Compound  Space group  Method  Density of states at the Fermi level [per eV per atom]
CsAgRu2O8  R-3  DFT-r2SCAN  0.46
LaMgCo2Ge2  P4mm  DFT-r2SCAN  0.52
Fe3(PO4)4  P2_1/c  r²SCAN+U  0.23
lanthanum tritelluride  Cmcm  r²SCAN+rVV10  0.20
CaCoSi3  I4mm  DFT-r2SCAN  0.39
Fe4SnSb12  Im-3  DFT-r2SCAN  0.26
Au14InGe  Amm2  DFT-r2SCAN  0.25
BaZn2In2  P4/nmm  DFT-r2SCAN  0.41
La4IrPt3  Pmm2  DFT-r2SCAN  0.66
Ca2Cu2Zn3  C2/m  DFT-r2SCAN  0.45
MgPd3As  C2/m  DFT-r2SCAN  0.38
Hf3Ir2In3  P-62m  DFT-r2SCAN  0.30